Computed values

We ran LDA on Mn incorporated on the Ni sublattice (Mn<sub>Ni</sub>) in Al<sub>4</sub>NiZn (space group I422, #97) (1 in 4) and found that its density of states within about 0.4 eV of the Fermi level is 0.437 states/eV per atom, its net spin moment of the cell is 0.000 μB, its largest spin moment on one atom is 0.000 μB and its spin polarisation near the Fermi level is -8.66 %.

We ran r²SCAN+D3(BJ) on a two-dimensional crystal of BiSbSeTe<sub>2</sub> (space group R3m, #160) (3 layers) (remark: doubtful) and found that its electron affinity is 4.60 eV.

We ran PBE+D3(BJ) on a two-dimensional crystal of AlAsCuI (space group R3m, #160) (4 layers) and found that its cleavage energy is 0.56 J/m2.

When AuPt (space group P4/mmm, #123) is calculated with r²SCAN (remark: doubtful: it includes the strain energy of another functional's geometry), the energy of mixing from Pt and Au in the Fm-3m structure is 78.83 meV/atom.

We ran PBE on Sn2GeSeTe2 (space group P21/m) (remark: doubtful: the gap is so narrow that the bands may be inverted) and found that its hole mass (harmonic mean over directions) is 0.055 m_e.

When Sb incorporated on the Pb sublattice (Sb<sub>Pb</sub>) in Au<sub>2</sub>Pb (space group Fd-3m, #227) (1 in 8) is calculated with PET-MAD-S 1.6 (machine-learned potential), the substitution energy is 0.52 eV.

We ran r²SCAN on N substituting for O (3-fold site) in ZrO2 (space group Pca21) (12.5% N) and found that its lattice constant a is 5.297 Å, its lattice constant b is 5.099 Å, its lattice constant c is 5.145 Å, its mean distance from the doped site to its 3 nearest neighbours is 2.189 Å and its change in volume per atom is 1.488 %.

We ran RPBE+D3 on a two-dimensional crystal of ordered SbOBr<sub>0.5</sub>I<sub>0.5</sub> (space group P4mm, #99) (1 layer) and found that its mean electron effective mass is 0.21 m_e.

We ran rSCAN on KSb2 (space group C2/m) and found that its calculated band gap is 0.43 eV.

When a sheet of Al7GaTe2Se2S4 is calculated with PBE, the ionization energy is 5.35 eV.

We ran LAK on a neutral Se-site vacancy (V<sub>Se</sub>) (site 1 of 3) in ordered W<sub>0.5</sub>Mo<sub>0.5</sub>S<sub>0.5</sub>Se<sub>1.5</sub> (space group P3m1, #156) (24-atom cell, from the pure elements) (remark: doubtful: it includes the strain energy of another functional's geometry) and found that its formation energy is 2.29 eV.

When rock-salt GaP (space group Fm-3m, #225) is calculated with RPBE (remark: doubtful), the density of states within about 0.4 eV of the Fermi level is 0.482 states/eV per atom.

When CHf<sub>5</sub>N<sub>5</sub>Zr (space group Cm, #8) is calculated with WC, the density of states within about 0.4 eV of the Fermi level is 0.266 states/eV per atom.

We ran PBE on Co4HfZrSi4 (space group C2/m) and found that its lattice constant a is 10.34 Å, its lattice constant b is 3.738 Å, its lattice constant c is 7.474 Å, its density is 7.620 g/cm³, its mean distance to the nearest neighbour is 2.368 Å and its β of the conventional cell is 111.2 °.

When CrGaO<sub>3</sub> (space group R3c, #161) is calculated with LDA, the largest spin moment on one atom is 3.025 μB.

We ran PBE on In<sub>2</sub>NP (space group P3m1, #156) and found that its volume is 20.9 Å³/atom.

We ran PW91 on an ordered Mg<sub>0.5</sub>Zn<sub>0.5</sub>Se(11-20) slab (space group P3m1, #156) (4.1 Å film) (remark: doubtful: it includes the strain energy of another functional's geometry) and found that its surface energy is 0.35 J/m2.

We ran PBE on Sn incorporated on the As sublattice (Sn<sub>As</sub>) in AlAs (space group I-4m2, #119) (under +1.5% of biaxial strain in the (001) plane, 1 in 27) (remark: doubtful: the moment doesn't fit the electron count, so bands are partly filled on this k-mesh) and found that its net spin moment of the cell is 0.749 μB and its largest spin moment on one atom is 0.097 μB.

When an ordered CdS<sub>0.5</sub>Te<sub>0.5</sub>(11-20) slab (space group P3m1, #156) (6.5 Å film) is calculated with PBEsol, the calculated smallest direct gap is 1.765 eV.

We ran r²SCAN on Re incorporated on the Cr sublattice (Re<sub>Cr</sub>) in Cl<sub>9</sub>Cr<sub>2</sub>Rb<sub>3</sub> (space group P6<sub>3</sub>/mmc, #194) (1 in 4) and found that its substitution energy is 3.61 eV.

We ran LDA on Al<sub>3</sub>Ga<sub>2</sub>InN<sub>6</sub> (space group Pm, #6) and found that its calculated band gap is 1.85 eV.

When an ilmenite-type MgO<sub>3</sub>Sn(11-20) slab (10.7 Å film) is calculated with LDA (remark: doubtful: it includes the strain energy of another functional's geometry), the surface energy is 1.83 J/m2.

When an ordered Al<sub>0.5</sub>Ga<sub>0.5</sub>N(100) slab (space group P-4m2, #115) (14.1 Å film) is calculated with PBE0, the calculated band gap is 4.12 eV.

We ran PBEsol on an ordered PtGe<sub>0.5</sub>Si<sub>0.5</sub>(010) slab (space group P2<sub>1</sub>/m, #11) (5.5 Å film) and found that its mean distance to the nearest neighbour is 2.402 Å, its distance between the film's outermost nuclei is 3.844 Å and its shortest distance between two atoms is 2.353 Å.